The recoil ejection of H from the surface of dimerized Si₀.₅Ge₀.₅(100) (2×1) precovered with one H per dimer atom and loaded with an additional 1.6 HF per nm² (topmost H, bonded to 1 surface Ge atom, initial velocity along the outward normal, 1.22 nm² supercell, T = 0 K) was studied in RPBE on r2SCAN geometries (remark: not checked against measurements), where its frozen-atom removal energy (to take neutral H far away with every atom frozen) equals 2.96 eV. A C atom (in C5HF6O2; bonded to 3 F and C; C-F 1.34 to 1.35 Å, C-C 1.56 Å) of reacted hexafluoroacetylacetone (enol) (split into C5HF6O2 (on Ga and N) and H (on N)) on pristine GaN(10-10) (at a coverage of 1.01/nm²) was studied in HSE06 ΔSCF on r2SCAN+rVV10 geometries (remark: its lab check passed, but had no case like this; other products may be lower), where its core-level C 1s binding energy (from the vacuum level of the adsorbate-free surface, calibrated to one measured line) equals 296.70 eV. The reaction O-H* + O-GeBr3* → (O)2GeBr2* + HBr (later ligand exchange; following O-H* + GeBr4 → O-GeBr3* + HBr; the grafted Ge is bonded to one O of the surface) on a-SiO₂ (4.1 OH/nm²) (slab area 1.45 nm² per cell) was studied in r2SCAN+rVV10 (remark: one patch of a glass that a learned potential made), where its H-Br distance at the transition state (a bond that the reaction forms) equals 1.73 Å, its Ge-O distance at the transition state (a bond that the reaction forms) equals 1.84 Å, its H-O distance at the transition state (a bond that the reaction forms) equals 1.03 Å, its O-H distance at the transition state (a bond that the reaction breaks, shorter of two) equals 1.18 Å, its O-H distance at the transition state (a bond that the reaction breaks, longer of two) equals 1.48 Å and its Ge-Br distance at the transition state (a bond that the reaction breaks) equals 2.86 Å. Within PBEsol ΔSCF on r2SCAN+rVV10 geometries, a C atom (bonded to 3 H and Al; C-Al 1.97 Å) of intact adsorbed AlMe3 on AlN(10-10), with one NH2 on each top Al and one H on each top N (coverage 1.08 per nm²) (remark: its lab check passed, but had no case like this) is found to have a core-level C 1s binding energy (from the vacuum level of the adsorbate-free surface, calibrated to one measured line) of 287.10 eV.